We ran PBEsol on a neutral Se vacancy (4-fold site) in Cr3Se8 (R-3) (33-atom cell) and found that its density of states within about 0.4 eV of the Fermi level is 0.240 states/eV per atom, its spin polarisation near the Fermi level is 5.07 %, its net spin moment of the cell is 26.05 μB and its largest spin moment on one atom is 2.934 μB.
When Fe₃Pt₄Ni₄ (Immm, #71) is calculated with optPBE-vdW (remark: doubtful: it includes the strain energy of another functional's geometry), the formation energy is -0.1 eV per atom.
When CaSnN₂ (R3̄m, #166) is calculated with vdW-DF3-opt2 (remark: doubtful: it includes the strain energy of another functional's geometry), the formation energy is -0.6 eV per atom.
When neutral Ru_Te (3-fold site) in Ru₃Te₈ (R3̄, #148) (Ru-rich environment, 33 atoms per supercell) is calculated with r²SCAN+SOC (remark: doubtful: it includes the strain energy of another functional's geometry), the formation energy is 2.8 eV.